Calculated properties

| compound | system | theory | remark | ¹⁷O NMR quadrupolar coupling parameter C_Q [MHz] | asymmetry ηQ of the quadrupole coupling tensor |
|---|---|---|---|---|---|
| a-InGaZnO4 model prepared by cooling at 270 K/ps | O atom (bonded to 2 In and 1 Ga; 3.22 Å from the defect) at an O vacancy (charge 0; the missing O was bonded to 2 In and 1 Ga; nearest metals Ga at 1.6 Å, In at 1.7 Å, In at 2.5 Å, In at 3.5 Å and In at 3.5 Å) | r²SCAN | such values missed their lab check; a learned potential made the glass; the sign means little, as η is near 1 | 6.31 | 0.92 |